Crystal & Space group & System & Functional & Remark & Result \\
\hline
AgAlSe2 & P-4m2 & - & r2SCAN + SOC & - & intrinsic thermopower at 900 K -540 μV/K \\
GaLaF6 & Fm-3m, no. 225 & electrons in the conduction band & HSE06 + SOC & - & Seebeck coefficient S at T = 600 K and doping concentration 1e+18 cm⁻³ -530 μV/K; Seebeck coefficient S at T = 600 K and doping concentration 1e+19 cm⁻³ -334 μV/K; Seebeck coefficient S at T = 600 K and doping concentration 1e+20 cm⁻³ -151 μV/K \\
Cu2SO4 & C2/c & - & DFT (r2SCAN) & - & mean on-site force constant Φii of Cu 120 N/m; mean on-site force constant Φii of S 1108 N/m; mean on-site force constant Φii of O 346 N/m \\
V2SrF6 & P-31m, no. 162 & calculated at 300 K & r2SCAN+U & - & phonon frequency at which cumulative κ_lat reaches 50% of the total 55 cm⁻¹; phonon frequency at which cumulative κ_lat reaches 90% of the total 142 cm⁻¹ \\
MoW3Te2Se6 & P-6m2, no. 187 & - & DFT (r2SCAN) & - & ordinary index of refraction no (E ⊥ c) 4.014; refractive index for light polarized along the c axis 2.613 \\
HgAg4Ge2S7 & Cc, no. 9 & - & DFT (r2SCAN) & - & maximum phonon wavenumber 422 cm⁻¹; highest Γ-point LO phonon wavenumber 422 cm⁻¹; phonon band center 175 cm⁻¹; equivalent Debye temperature for the first phonon frequency moment 335 K; width of the largest phonon bandgap 26 cm⁻¹; zero-point energy 32.5 meV/atom \\
HfCuKS3 & Cmcm, no. 63 & - & DFT (r2SCAN) & - & one-dimensional rms displacement of K atoms at 298 K 0.143 Å; one-dimensional rms displacement of Cu atoms at 298 K 0.112 Å; one-dimensional rms displacement of Hf atoms at 298 K 0.088 Å; one-dimensional rms displacement of S atoms at 298 K 0.089 Å \\
Sc2CO & R-3m, no. 166 & - & DFT (r2SCAN) & may be too low, without LO-TO splitting & maximum phonon wavenumber 714 cm⁻¹ \\
O3-type NaCrS2 & R-3m & - & DFT (r2SCAN) & - & one-dimensional rms displacement of Na atoms at 298 K 0.117 Å; one-dimensional rms displacement of Cr atoms at 298 K 0.074 Å; one-dimensional rms displacement of S atoms at 298 K 0.081 Å \\
Bi3AsSe3 & P21/m, no. 11 & - & r2SCAN + SOC & The undoped crystal's own electrons and holes change the coefficient by 10 μV/K or more up to 10¹⁹ per cm³ at 300 K, up to 10²⁰ at 600 K and up to 10²⁰ at 900 K, and the second set's often at heavier doping and lower temperature too. Those values, of which some even have their sign reversed, hang on the gap, and on giving electrons and holes the same relaxation time. r2SCAN usually makes a gap too narrow. HSE06 gives these bands a gap of 0.04 eV & undoped electrical conductivity normalised by relaxation time τ (third principal axis, 300 K) 0.16 ×10¹⁸ per Ω m s; undoped electrical conductivity normalised by relaxation time τ (third principal axis, 600 K) 1.3 ×10¹⁸ per Ω m s; undoped electrical conductivity normalised by relaxation time τ (third principal axis, 900 K) 4.1 ×10¹⁸ per Ω m s \\
IrSF & P3m1, no. 156 & hole transport & HSE06 + SOC & - & Seebeck coefficient S at T = 300 K and doping concentration 1e+18 cm⁻³ 539 μV/K; Seebeck coefficient S at T = 300 K and doping concentration 1e+19 cm⁻³ 341 μV/K; Seebeck coefficient S at T = 300 K and doping concentration 1e+20 cm⁻³ 151 μV/K; Seebeck coefficient S at T = 300 K and doping concentration 1e+21 cm⁻³ 45 μV/K \\
GaInSr2O5 & Cmc21, no. 36 & - & DFT (r2SCAN) & signs depend on the cell's orientation & electro-optical coefficient r23 1.14 pm/V; electro-optical coefficient r33 -1.00 pm/V; electro-optical coefficient r42 0.53 pm/V; electro-optical coefficient r51 -0.29 pm/V; electro-optical coefficient r13 -0.12 pm/V \\
NdKTe4 & P4/nbm, no. 125 & - & r2SCAN+rVV10 & - & maximum phonon wavenumber 181 cm⁻¹; phonon band center 98 cm⁻¹; equivalent Debye temperature for the first phonon frequency moment 188 K; width of the largest phonon bandgap 17 cm⁻¹; zero-point energy 18.3 meV/atom; specific heat capacity at constant volume cV (T = 298 K) 0.211 J/(g K) \\
BaAs3 & C2/m & - & r2SCAN + SOC & The undoped crystal's own electrons and holes change the coefficient by 10 μV/K or more up to 10²⁰ per cm³ at 300 K, up to 10²⁰ at 600 K and up to 10²⁰ at 900 K, and the second set's often at heavier doping and lower temperature too. Those values, of which some even have their sign reversed, hang on the overlap, and on giving electrons and holes the same relaxation time. r2SCAN can close a real gap & intrinsic thermopower along the third most conductive direction at 300 K -74 μV/K; intrinsic thermopower along the third most conductive direction at 600 K -125 μV/K; intrinsic thermopower along the third most conductive direction at 900 K -163 μV/K \\
sodium hydrosulfide & P21/m, no. 11 & electrons in the conduction band & r2SCAN + SOC & - & maximum S²σ/τ at 300 K 4.7 ×10¹⁰ W/(m K² s); maximum S²σ/τ at 600 K 15 ×10¹⁰ W/(m K² s); maximum S²σ/τ at 900 K 29 ×10¹⁰ W/(m K² s) \\
CuHoGe & P63/mmc, no. 194 & electrons in the conduction band & hybrid DFT (HSE06) & - & Seebeck coefficient S at T = 600 K and doping concentration 1e+18 cm⁻³ -23 μV/K; Seebeck coefficient S at T = 600 K and doping concentration 1e+19 cm⁻³ -23 μV/K; Seebeck coefficient S at T = 600 K and doping concentration 1e+20 cm⁻³ -23 μV/K; Seebeck coefficient S at T = 600 K and doping concentration 1e+21 cm⁻³ -25 μV/K \\
CaGe2O5 & P-1 & electrons & HSE06 + SOC & - & Seebeck coefficient S at T = 300 K and doping concentration 1e+18 cm⁻³ -361 μV/K; Seebeck coefficient S at T = 300 K and doping concentration 1e+19 cm⁻³ -175 μV/K; Seebeck coefficient S at T = 300 K and doping concentration 1e+20 cm⁻³ -50 μV/K \\
LaAl3B4O12 & R32, no. 155 & - & DFT (r2SCAN) & - & rms displacement of La along c at 298 K 0.075 Å; √⟨u_⊥c²⟩ of La at 298 K 0.071 Å; rms displacement of Al along c at 298 K 0.063 Å; √⟨u_⊥c²⟩ of Al at 298 K 0.059 Å; rms displacement of B along c at 298 K 0.072 Å; √⟨u_⊥c²⟩ of B at 298 K 0.060 Å \\
InSiP3 & Pnma & - & r2SCAN + SOC & The undoped crystal's own electrons and holes change the coefficient by 10 μV/K or more up to 10¹⁸ per cm³ at 300 K, up to 10¹⁹ at 600 K and up to 10²⁰ at 900 K, and the second set's often at heavier doping and lower temperature too. Those values, of which some even have their sign reversed, hang on the gap, and on giving electrons and holes the same relaxation time. r2SCAN usually makes a gap too narrow. HSE06 gives these bands a gap of 0.50 eV & intrinsic Seebeck coefficient along the a axis at 300 K -250 μV/K; intrinsic Seebeck coefficient along the a axis at 600 K -149 μV/K; intrinsic Seebeck coefficient along the a axis at 900 K -106 μV/K; undoped b-axis Seebeck coefficient at 300 K -210 μV/K; undoped b-axis Seebeck coefficient at 600 K -169 μV/K; undoped b-axis Seebeck coefficient at 900 K -162 μV/K \\
AgAsS & Pnma, no. 62 & - & r2SCAN + SOC & The undoped crystal's own electrons and holes change the coefficient by 10 μV/K or more up to 10¹⁸ per cm³ at 300 K, up to 10¹⁹ at 600 K and up to 10²⁰ at 900 K, and the second set's often at heavier doping and lower temperature too. Those values, of which some even have their sign reversed, hang on the gap, and on giving electrons and holes the same relaxation time. r2SCAN usually makes a gap too narrow. HSE06 gives these bands a gap of 0.60 eV & intrinsic carrier conc. (T = 300 K) 1.2e+18 cm^-3; intrinsic carrier conc. (T = 600 K) 1.1e+19 cm^-3; intrinsic carrier conc. (T = 900 K) 3.3e+19 cm^-3 \\
AlZn2CuTe4 & I-42m, no. 121 & hole transport & r2SCAN + SOC & - & maximum S²σ/τ at 300 K 5.8 ×10¹⁰ W/(m K² s); maximum S²σ/τ at 600 K 18 ×10¹⁰ W/(m K² s); maximum S²σ/τ at 900 K 35 ×10¹⁰ W/(m K² s) \\
CuYO3 & Pnma, no. 62 & calculated at 300 K & DFT (r2SCAN) & - & lattice thermal conductivity (κl) along [100] 6.1 W m-1 K-1; κ_lat (b axis) 14 W m-1 K-1; c-axis phonon thermal conductivity kph 8.6 W m-1 K-1 \\
BeCa2Ge2O7 & P-421m, no. 113 & - & DFT (r2SCAN) & - & one-dimensional rms displacement of Ca atoms at 0 K 0.052 Å; one-dimensional rms displacement of Be atoms at 0 K 0.060 Å; one-dimensional rms displacement of Ge atoms at 0 K 0.036 Å; one-dimensional rms displacement of O atoms at 0 K 0.061 Å \\
Dy2OS2 & Pnma, no. 62 & calculated at 600 K & DFT (r2SCAN) & - & median group velocity of heat-carrying phonons along the direction of highest thermal conductivity 1.8 km/s; τ_median of heat carriers along the axis of largest κ 4.6 ps \\
Ca2Bi2O2S3 & C2/m & at 300 K & DFT (r2SCAN) & - & lattice contribution to the thermal conductivity along a within one grain of size 100 nm 1.1 W m-1 K-1; lattice thermal conductivity along the b axis within a single 100 nm grain 2.6 W m-1 K-1; κL along c in a single 100 nm grain 0.97 W m-1 K-1 \\
Ge2SeS & Pmc21, no. 26 & - & DFT (r2SCAN) & - & (∂Eg/∂T)_V at 300 K -0.29 meV/K; electron-phonon zero-point renormalization of the band gap (fixed lattice) -64 meV; constant-volume vibrational band-gap renormalisation at 300 K -121 meV \\
TiLaSbO6 & P312, no. 149 & calculated at 600 K & DFT (r2SCAN) & - & phonon frequency below which 50% of the heat is carried for a grain size of 100 nm 72 cm⁻¹; phonon frequency below which 90% of the heat is carried for a grain size of 100 nm 289 cm⁻¹ \\
potassium hexanitroruthenate(II) & R-3, no. 148 & - & hybrid DFT (HSE06) & - & ε_inf 2.48; refraction index 1.58; refractive index anisotropy (Δn) 0.032; R (below Eg) 0.050; electronic dipole polarizability 27.9 Å³ per formula unit \\
ScBiO4 & P2/c, no. 13 & hole transport & HSE06 + SOC & - & Seebeck coefficient S at T = 600 K and doping concentration 1e+18 cm⁻³ 818 μV/K; Seebeck coefficient S at T = 600 K and doping concentration 1e+19 cm⁻³ 619 μV/K; Seebeck coefficient S at T = 600 K and doping concentration 1e+20 cm⁻³ 421 μV/K; Seebeck coefficient S at T = 600 K and doping concentration 1e+21 cm⁻³ 228 μV/K \\
Mg2Ba2As2O & C2/m, no. 12 & electrons in the conduction band & r2SCAN + SOC & - & maximum S²σ/τ at 300 K 3.1 ×10¹⁰ W/(m K² s); maximum S²σ/τ at 600 K 11 ×10¹⁰ W/(m K² s); maximum S²σ/τ at 900 K 23 ×10¹⁰ W/(m K² s) \\
cubic RhLiO2 & - & electrons in the conduction band & HSE06 + SOC & - & maximum S²σ/τ at 300 K 24 ×10¹⁰ W/(m K² s); maximum S²σ/τ at 600 K 56 ×10¹⁰ W/(m K² s); maximum S²σ/τ at 900 K 75 ×10¹⁰ W/(m K² s) \\
LaTaO4 & P2/c & at 300 K & DFT (r2SCAN) & - & phonon frequency below which 50% of the heat is carried for a grain size of 100 nm 82 cm⁻¹; phonon frequency below which 90% of the heat is carried for a grain size of 100 nm 349 cm⁻¹ \\